Computed values

In24 Mn1 O72 Si23 (space group #149) / r²SCAN / density 4.76 g/cm³ / energy above competing phases 80 meV/atom / cohesive energy 5.45 eV/atom
Al1 Au2 Hf1 (space group #225) / r²SCAN / density 14.04 g/cm³ / energy above competing phases 42 meV/atom / states at Fermi level 0.26 per eV per atom
Mo2 O8 V1 (space group #12) / r²SCAN+rVV10 / energy of formation -2.2 eV/atom
Np1 O4 Rb2 (space group #139) / harmonic phonons (r²SCAN+U, with PBEsol+U's Born charges) / lowest optical phonon at Γ (negative if imaginary) by r2SCAN+U 81 cm⁻¹ / highest phonon at Γ without the LO shift by r2SCAN+U 669 cm⁻¹ / lowest phonon among the waves that double the cell (negative if imaginary) by r2SCAN+U 22 cm⁻¹ / most imaginary phonon (negative, or 0 if there is none) by r2SCAN+U 0 cm⁻¹ / top of the phonon spectrum by r2SCAN+U 764 cm⁻¹ / mean phonon frequency by r2SCAN+U 247 cm⁻¹
C2 In1 Zr4 (space group #63) / r²SCAN / energy of formation -0.7 eV/atom
O1 Y3 Zr1(1 0 0) surface (space group #221) / r²SCAN+rVV10 / surface energy 1.3 J/m2
Cu1 S2 Sc1(10-11) surface (space group #156) / r²SCAN+rVV10 (remark: may be polar) / surface energy 0.8 J/m2
N4 Ta1 Zr3 (space group #221) / r²SCAN / net moment 0.0 μB/atom
Ba4 Co1 O6(12-32) surface (space group #167), NM calculation / r²SCAN+rVV10 / work function 2.7 eV
B2 Mn3 (space group #127) / r²SCAN / largest atomic moment 2.08 μB / magnetisation 1.48 T / size of the spin polarisation at Fermi level 56 % / lead of parallel spins over the best other order 10 meV per magnetic atom
C49 HfSi$_{2}$(0 0 1) surface (space group #63) / r²SCAN / surface energy 1.5 J/m2
Hf3 O1 Zr1(0001) surface (space group #146), slab: large / BEEF-vdW, on RPBE's structures / adsorption energy of CO by BEEF-vdW -2.75 eV